Relaxed structures from a DFT study of interstitial F at the In core of the 90° Shockley partial in InP (F-43m)

They can include metastable forms and reference structures, such as a clean host or a free molecule. Learned potentials proposed many of the starting structures, and made any amorphous part.

The defect in the dipole's cell (FIn288P288, charge -3), relaxed in r2SCAN:
577
Lattice="20.4103 -20.5032 0.021 22.9027 20.5032 -0.0398 0 0 16.707" pbc="T T T"
P 23.501 -14.087 0.009
In 25.881 -13.178 0.008
P 18.67 -10.674 0.008
P 25.87 -10.635 0.018
In 21.086 -9.819 0.016
In 28.273 -9.78 0.018
P 21.134 -7.263 0.025
P 28.307 -7.24 0.039
In 8.939 -6.374 0.009
In 16.328 -6.411 0.009
In 23.548 -6.389 0.034
P 8.844 -3.813 0.014
P 16.483 -3.85 0.014
P 23.682 -3.84 0.049
In 18.941 -2.993 0.029
P 19.368 -0.456 0.029
In 8.081 0.417 0.026
In 21.79 0.436 0.043
In 28.844 0.367 0.025
P 22.073 2.988 0.03
P 14.969 3.15 -0.005
In 31.809 3.717 0.038
In 17.39 3.911 0.018
In 24.508 3.851 0.044
P 31.861 6.33 -0.004
P 17.433 6.441 0.016
P 24.598 6.417 0.019
In 12.638 7.265 -0.009
In 19.833 7.283 0.012
In 27.026 7.26 0.023
P 12.635 9.799 0.008
P 19.835 9.83 -0.003
P 27.045 9.83 -0.005
In 15.043 10.605 0.012
In 22.231 10.698 -0.011
In 29.468 10.673 -0.008
P 15.021 13.133 0.023
P 29.432 13.244 -0.029
In 30.713 -6.389 0.053
P 30.772 -3.852 0.065
In 26.104 -2.957 0.058
P 3.533 -0.433 0.061
P 26.387 -0.42 0.097
In 15.159 0.664 0.098
P 29.32 2.95 0.05
In 33.183 -3.092 0.159
P 33.964 -0.625 0.589
F 13.23 0.044 0.573
P 35.982 -0.657 1.601
In 11.53 0.581 1.775
P 12.728 -3.721 1.947
In 12.656 -6.311 2.034
In 36.527 -3.151 2.001
In 40.878 0.451 2.009
P 11.386 3.095 2.041
In 35.506 3.715 2.018
In 6.728 3.919 2.046
P 35.498 6.323 2.038
P 20.85 16.638 2.018
In 23.227 17.513 2.025
P 22.87 20.061 2.029
P 17.616 -17.503 2.057
In 20.016 -16.641 2.079
P 19.906 -14.085 2.088
P 27.068 -14.044 2.084
In 15.01 -13.272 2.08
In 22.309 -13.226 2.098
P 15.028 -10.686 2.087
P 22.289 -10.671 2.102
P 29.438 -10.66 2.103
In 31.847 -9.863 2.114
In 10.203 -9.78 2.101
In 17.454 -9.829 2.099
In 24.689 -9.791 2.112
P 17.512 -7.26 2.113
P 31.83 -7.339 2.133
P 10.218 -7.184 2.095
P 24.736 -7.244 2.117
In 19.944 -6.408 2.117
In 27.142 -6.364 2.126
P 5.216 -3.813 2.091
P 20.093 -3.849 2.134
P 27.27 -3.822 2.14
In 15.252 -2.956 2.065
In 22.531 -2.969 2.142
In 7.631 -2.912 2.133
P 30.004 -0.406 2.149
In 4.76 0.441 2.138
P 33.022 2.907 2.149
P 4.373 2.987 2.071
P 18.502 2.978 2.108
P 25.692 3.003 2.141
In 13.78 3.922 2.109
In 20.91 3.854 2.12
P 21.001 6.411 2.103
P 28.228 6.402 2.114
P 13.821 6.454 2.096
In 30.673 7.21 2.103
In 9.045 7.312 2.053
In 16.233 7.252 2.108
In 23.41 7.279 2.104
P 16.238 9.789 2.108
P 23.431 9.842 2.08
P 30.698 9.809 2.077
In 18.628 10.656 2.086
In 25.843 10.7 2.079
P 18.585 13.203 2.061
P 25.805 13.265 2.056
In 20.964 14.085 2.053
In 28.22 14.125 2.06
In 34.239 -6.586 2.151
P 34.219 -4.082 2.227
In 29.692 -2.946 2.176
P 15.943 -0.467 2.188
P 22.874 -0.425 2.169
In 18.334 0.421 2.167
In 25.316 0.454 2.201
In 28.171 3.817 2.154
P 7.217 -0.37 2.273
In 32.478 0.383 2.378
In 37.046 0.394 3.854
P 12.304 -0.454 3.965
P 39.577 -0.431 3.994
P 37.709 -3.906 4.126
In 11.608 -2.937 4.117
In 1.133 0.442 4.141
P 36.822 2.952 4.083
In 39.249 3.82 4.094
P 10.241 6.508 4.145
In 34.29 7.218 4.138
P 22.173 13.233 4.141
P 29.497 13.311 4.143
In 17.385 14.051 4.146
In 24.571 14.095 4.142
P 24.442 16.65 4.119
In 19.633 17.536 4.082
P 21.219 -17.51 4.166
In 23.611 -16.643 4.184
P 16.261 -14.112 4.162
P 23.502 -14.091 4.186
In 18.677 -13.251 4.174
In 25.892 -13.22 4.191
P 11.411 -10.686 4.181
P 18.673 -10.687 4.181
P 25.859 -10.674 4.197
In 13.819 -9.779 4.167
In 21.088 -9.824 4.19
In 28.255 -9.819 4.198
P 21.148 -7.267 4.197
P 28.262 -7.288 4.215
P 13.848 -7.187 4.156
In 30.661 -6.463 4.222
In 16.299 -6.373 4.193
In 23.562 -6.384 4.207
In 9.015 -6.253 4.187
P 16.41 -3.804 4.204
P 23.715 -3.835 4.218
P 9.041 -3.639 4.198
In 3.936 -2.988 4.172
In 18.891 -2.987 4.214
In 26.14 -2.946 4.239
P 3.536 -0.444 4.18
In 14.698 0.439 4.209
P 14.922 2.988 4.168
P 22.072 2.992 4.212
P 7.853 3.117 4.157
In 17.329 3.832 4.195
In 24.505 3.867 4.22
In 10.228 3.981 4.165
P 31.873 6.329 4.208
P 17.406 6.381 4.191
P 24.605 6.434 4.195
In 19.806 7.248 4.19
In 12.646 7.303 4.188
In 27.033 7.287 4.191
P 12.636 9.832 4.191
P 19.826 9.8 4.17
P 27.068 9.862 4.166
In 15.049 10.616 4.204
In 22.221 10.677 4.168
In 29.496 10.722 4.156
P 15.027 13.14 4.223
P 30.704 -3.958 4.261
In 33.087 -3.077 4.276
P 19.324 -0.452 4.306
P 26.528 -0.414 4.252
In 21.741 0.442 4.264
P 29.358 2.949 4.254
In 31.849 3.719 4.282
In 29.042 0.357 4.381
In 8.342 0.604 4.406
P 32.586 -0.676 4.613
In 10.814 0.6 5.729
P 36.281 -0.495 6.063
In 40.801 0.428 6.1
P 17.585 -17.517 6.226
In 19.995 -16.659 6.249
In 36.519 -3.038 6.207
P 11.414 3.05 6.203
In 35.59 3.8 6.225
P 35.541 6.381 6.225
In 9.053 7.313 6.249
P 18.594 13.195 6.225
P 25.797 13.248 6.231
In 20.965 14.099 6.221
In 28.211 14.101 6.228
P 20.843 16.656 6.175
In 23.221 17.53 6.198
P 22.849 20.079 6.174
P 19.895 -14.099 6.264
P 27.073 -14.048 6.291
In 15.045 -13.239 6.251
In 22.3 -13.237 6.274
P 15.041 -10.663 6.25
P 22.281 -10.681 6.28
P 29.446 -10.654 6.288
In 10.204 -9.78 6.268
In 17.466 -9.82 6.265
In 24.681 -9.797 6.282
In 31.851 -9.838 6.303
P 17.523 -7.258 6.264
P 24.728 -7.25 6.298
P 31.84 -7.312 6.314
P 10.219 -7.185 6.273
In 34.238 -6.509 6.323
In 19.954 -6.41 6.282
In 27.135 -6.374 6.307
In 12.658 -6.318 6.272
P 20.104 -3.857 6.285
P 5.198 -3.845 6.251
P 27.261 -3.838 6.331
P 12.726 -3.729 6.293
In 22.541 -2.978 6.301
In 7.601 -2.923 6.27
In 15.233 -2.923 6.318
In 29.652 -2.883 6.329
P 6.986 -0.43 6.329
P 22.925 -0.439 6.313
In 4.618 0.438 6.295
In 25.351 0.447 6.317
P 4.369 2.994 6.258
P 18.476 2.968 6.29
P 25.687 3.004 6.306
In 20.891 3.84 6.295
In 28.151 3.842 6.318
In 6.735 3.91 6.274
In 13.802 3.88 6.268
P 13.823 6.426 6.262
P 20.993 6.401 6.28
P 28.221 6.42 6.282
In 16.23 7.238 6.281
In 30.659 7.247 6.273
In 23.403 7.269 6.282
P 16.246 9.775 6.283
P 23.427 9.831 6.258
P 30.691 9.834 6.25
In 18.633 10.65 6.256
In 25.84 10.686 6.255
P 34.21 -3.989 6.361
P 15.613 -0.379 6.43
In 18.082 0.428 6.358
P 33.195 2.879 6.356
P 30.218 -0.439 6.458
In 33.875 0.346 6.467
P 10.549 -0.437 8.08
In 37.401 0.41 8.121
P 21.205 -17.513 8.341
P 16.271 -14.087 8.344
In 13.826 -9.814 8.347
P 13.885 -7.237 8.336
P 37.73 -3.944 8.271
In 3.959 -2.973 8.346
In 11.255 -2.911 8.279
P 39.79 -0.451 8.256
In 1.107 0.435 8.331
P 36.872 2.94 8.297
P 7.917 2.992 8.335
In 10.272 3.915 8.303
In 39.269 3.851 8.291
P 31.861 6.331 8.35
P 10.242 6.457 8.325
In 34.278 7.224 8.315
In 12.641 7.278 8.349
P 27.045 9.83 8.348
In 22.233 10.699 8.343
In 29.468 10.673 8.345
P 29.433 13.244 8.325
P 22.18 13.255 8.315
In 17.393 14.022 8.311
In 24.581 14.111 8.316
P 24.456 16.667 8.288
In 19.655 17.496 8.277
In 23.595 -16.645 8.36
P 23.503 -14.087 8.363
In 18.685 -13.238 8.353
In 25.883 -13.178 8.364
P 11.404 -10.68 8.359
P 18.67 -10.676 8.358
P 25.871 -10.635 8.372
In 21.086 -9.822 8.368
In 28.273 -9.778 8.373
P 21.136 -7.267 8.376
P 28.307 -7.239 8.393
In 8.94 -6.374 8.364
In 16.327 -6.405 8.358
In 23.549 -6.392 8.386
In 30.713 -6.39 8.406
P 30.772 -3.852 8.418
P 8.84 -3.814 8.37
P 16.477 -3.848 8.357
P 23.686 -3.844 8.4
In 18.932 -2.995 8.379
In 26.107 -2.958 8.41
P 19.353 -0.461 8.369
P 3.537 -0.433 8.414
P 26.399 -0.422 8.444
In 8.16 0.418 8.41
In 21.772 0.435 8.388
In 28.853 0.367 8.376
P 22.071 2.986 8.384
P 29.322 2.951 8.403
P 14.991 3.104 8.361
In 31.81 3.718 8.391
In 24.506 3.849 8.397
In 17.372 3.901 8.377
P 17.437 6.438 8.373
P 24.597 6.416 8.372
In 19.831 7.284 8.367
In 27.024 7.26 8.376
P 12.635 9.81 8.361
P 19.838 9.832 8.351
In 15.045 10.61 8.366
P 15.021 13.138 8.377
In 33.184 -3.092 8.512
In 14.512 0.595 8.567
P 33.964 -0.625 8.943
In 12.035 0.607 9.858
P 35.982 -0.656 9.956
P 12.741 -3.717 10.298
P 17.616 -17.503 10.41
In 20.015 -16.64 10.432
P 19.906 -14.084 10.441
P 27.072 -14.046 10.436
In 15.01 -13.272 10.435
P 15.028 -10.686 10.443
In 17.455 -9.832 10.449
P 10.223 -7.18 10.449
In 12.661 -6.303 10.389
P 5.219 -3.813 10.446
In 36.527 -3.151 10.355
In 15.271 -2.938 10.421
In 40.877 0.452 10.361
P 4.378 2.987 10.423
P 11.408 3.051 10.391
In 35.506 3.715 10.372
In 6.735 3.914 10.395
In 13.77 3.957 10.415
P 35.498 6.323 10.392
In 9.051 7.311 10.404
P 23.432 9.842 10.433
P 30.699 9.811 10.431
In 18.632 10.663 10.439
In 25.844 10.701 10.433
P 18.587 13.208 10.415
P 25.806 13.265 10.409
In 20.966 14.088 10.406
In 28.221 14.126 10.416
P 20.851 16.64 10.372
In 23.228 17.514 10.378
P 22.868 20.061 10.379
In 22.309 -13.225 10.451
P 22.288 -10.671 10.456
P 29.439 -10.66 10.457
In 31.846 -9.86 10.469
In 10.204 -9.777 10.454
In 24.689 -9.79 10.465
P 17.514 -7.265 10.459
P 31.83 -7.337 10.489
P 24.736 -7.243 10.472
In 34.239 -6.584 10.505
In 19.946 -6.412 10.467
In 27.142 -6.363 10.481
P 20.097 -3.856 10.478
P 27.27 -3.821 10.494
In 22.533 -2.971 10.491
In 7.637 -2.912 10.495
In 29.693 -2.946 10.53
P 15.893 -0.45 10.461
P 22.891 -0.429 10.498
P 30.006 -0.406 10.503
In 4.771 0.442 10.484
In 18.269 0.42 10.474
In 25.327 0.454 10.544
P 33.022 2.907 10.503
P 18.505 2.974 10.458
P 25.695 3.005 10.492
In 28.173 3.819 10.506
In 20.906 3.851 10.472
P 21.002 6.409 10.455
P 28.229 6.403 10.467
P 13.831 6.484 10.454
In 30.674 7.212 10.457
In 16.242 7.264 10.459
In 23.409 7.279 10.457
P 16.243 9.8 10.462
P 34.218 -4.081 10.582
P 7.226 -0.372 10.625
In 32.479 0.383 10.733
In 37.047 0.395 12.209
P 12.304 -0.405 12.259
P 39.577 -0.431 12.347
P 36.822 2.952 12.437
In 39.249 3.82 12.447
In 19.633 17.536 12.435
P 21.218 -17.509 12.518
In 23.61 -16.643 12.533
P 16.262 -14.112 12.516
P 23.501 -14.09 12.538
In 18.677 -13.25 12.527
In 25.892 -13.219 12.539
P 11.411 -10.685 12.535
P 18.672 -10.686 12.534
In 13.818 -9.776 12.522
In 21.087 -9.823 12.544
P 13.848 -7.184 12.512
In 16.303 -6.386 12.54
In 9.021 -6.242 12.539
P 37.709 -3.905 12.48
P 16.422 -3.822 12.548
In 3.936 -2.989 12.524
In 11.633 -2.879 12.454
P 3.531 -0.445 12.52
In 1.13 0.443 12.489
In 14.708 0.415 12.522
P 14.921 2.977 12.483
P 7.856 3.114 12.507
In 17.32 3.827 12.534
In 10.239 3.965 12.477
P 17.409 6.379 12.541
P 24.608 6.436 12.547
P 10.243 6.499 12.494
In 19.808 7.248 12.54
In 34.29 7.218 12.492
In 12.643 7.308 12.54
In 27.035 7.289 12.544
P 12.635 9.836 12.548
P 19.827 9.8 12.523
P 27.071 9.864 12.52
In 22.222 10.677 12.521
In 29.498 10.726 12.51
P 22.173 13.234 12.495
P 29.503 13.315 12.497
In 17.385 14.052 12.5
In 24.571 14.095 12.495
P 24.442 16.65 12.472
P 25.859 -10.673 12.55
In 28.255 -9.819 12.551
P 21.147 -7.266 12.551
P 28.261 -7.288 12.569
In 30.661 -6.462 12.577
In 23.561 -6.383 12.56
P 30.703 -3.957 12.617
P 23.714 -3.833 12.57
P 9.06 -3.628 12.552
In 33.087 -3.076 12.632
In 18.897 -2.994 12.559
In 26.139 -2.945 12.592
P 19.368 -0.464 12.576
P 26.527 -0.413 12.604
In 21.771 0.443 12.588
P 29.359 2.949 12.607
P 22.079 2.994 12.562
In 31.849 3.72 12.635
In 24.51 3.87 12.572
P 31.874 6.33 12.562
In 15.049 10.618 12.557
P 15.027 13.142 12.577
In 29.04 0.357 12.735
In 8.343 0.598 12.753
P 32.588 -0.675 12.968
In 10.822 0.619 14.049
P 36.283 -0.495 14.418
In 40.802 0.428 14.453
P 11.403 3.061 14.548
P 20.842 16.655 14.528
P 22.849 20.08 14.525
P 17.586 -17.517 14.579
In 19.995 -16.659 14.602
P 19.895 -14.098 14.618
P 27.07 -14.046 14.642
In 15.046 -13.238 14.604
In 22.3 -13.236 14.627
P 15.042 -10.662 14.604
P 22.281 -10.679 14.634
P 29.446 -10.657 14.64
In 10.206 -9.777 14.621
In 17.468 -9.821 14.621
In 24.68 -9.796 14.635
P 17.523 -7.258 14.62
P 10.221 -7.181 14.626
In 19.954 -6.408 14.637
In 12.656 -6.302 14.624
P 20.105 -3.853 14.639
P 5.196 -3.849 14.604
P 12.725 -3.706 14.643
In 36.52 -3.039 14.562
In 7.601 -2.932 14.615
In 4.596 0.439 14.64
In 18.226 0.42 14.641
P 4.364 2.995 14.609
P 18.484 2.974 14.634
In 20.9 3.845 14.645
In 35.59 3.8 14.579
In 6.73 3.913 14.615
In 13.789 3.872 14.554
P 13.825 6.418 14.613
P 20.997 6.404 14.632
P 28.222 6.421 14.636
P 35.541 6.381 14.578
In 16.23 7.237 14.624
In 30.66 7.249 14.627
In 9.051 7.31 14.593
In 23.407 7.271 14.635
P 16.245 9.773 14.635
P 23.428 9.832 14.612
P 30.693 9.836 14.604
In 18.633 10.648 14.607
In 25.84 10.686 14.608
P 18.593 13.193 14.578
P 25.796 13.247 14.584
In 20.965 14.098 14.574
In 28.21 14.098 14.58
In 23.22 17.53 14.55
In 31.85 -9.838 14.66
P 31.839 -7.312 14.67
P 24.726 -7.248 14.652
In 34.237 -6.509 14.677
In 27.134 -6.373 14.661
P 34.21 -3.99 14.716
P 27.259 -3.837 14.686
In 15.245 -2.969 14.667
In 22.542 -2.974 14.654
In 29.649 -2.882 14.683
P 6.955 -0.444 14.653
P 15.785 -0.444 14.653
P 22.922 -0.435 14.662
In 25.35 0.448 14.671
P 33.195 2.879 14.711
P 25.689 3.005 14.66
In 28.152 3.843 14.672
P 30.212 -0.438 14.814
In 33.878 0.347 14.821
P 10.472 -0.429 16.431
In 37.404 0.41 16.475
P 37.73 -3.946 16.625
In 11.257 -2.89 16.637
P 39.792 -0.452 16.611
In 10.246 3.923 16.63
In 39.27 3.851 16.644
P 24.454 16.666 16.641
In 19.655 17.495 16.631
P 21.204 -17.514 16.694
In 23.594 -16.644 16.713
P 16.272 -14.087 16.698
In 18.686 -13.237 16.708
P 11.404 -10.68 16.712
In 13.826 -9.812 16.699
P 13.883 -7.232 16.686
In 3.957 -2.974 16.697
In 1.104 0.434 16.686
P 36.873 2.939 16.651
P 7.897 2.994 16.686
P 10.234 6.459 16.678
In 34.278 7.224 16.668
P 22.178 13.254 16.668
In 17.392 14.019 16.665
In 24.579 14.11 16.669
